DFT results

r2SCAN gives KNa2GaI4 (P2/m) an electronic band gap at the r2SCAN level without SOC of 3.27 eV.

r2SCAN predicts that Rb₄Hg₃F₁₂ (R3̄m, No. 166) has a magnetic moment per atom of 0.00 μB per atom.

r2SCAN gives AgTiF₆ (P1̄, No. 2) a magnetic moment per atom of 0.00 μB per atom.

r2SCAN predicts that Ca₃Au₂Ga₉ (Immm, No. 71) has a density of states at the Fermi level with spin-orbit coupling of 0.24 per eV per atom.

r2SCAN predicts that Ba3CaAg4 (P4/mmm) (remark: metallic, and in good metals electrons carry most of the heat) has a Pugh ratio (K/G) of 2.15, a compressional wave velocity of 2.79 km/s, a transverse speed of sound of 1.50 km/s, an average elastic wave velocity v_m of 1.67 km/s, a Debye characteristic temperature of 157 K and a κ_ph,min of 0.32 W/m·K.

r²SCAN+rVV10 gives SrY5Se6 (C2/m) a principal EFG component V_zz at the Sr site of -0.56 ×10²¹ V/m², an asymmetry parameter of the electric field gradient at Sr of 0.02, a magnitude of the Sr quadrupole coupling constant of 4.11 MHz and a highest ν_NQR(Sr) of 0.684 MHz.

r²SCAN+U predicts that NaBaMoF6 (P312) has a magnetic Curie temperature of 0.59 K, a T_MFA of 0.74 K, a Curie-Weiss temperature θ_CW of 0.74 K, a bandwidth of the spin-wave dispersion of 0.18 meV, a spin-wave stiffness of 0.80 meV Å² and a micromagnetic exchange stiffness of 0.01 pJ/m.

r2SCAN gives LaY₄S₅ (Immm, No. 71) a bulk modulus of 96 GPa.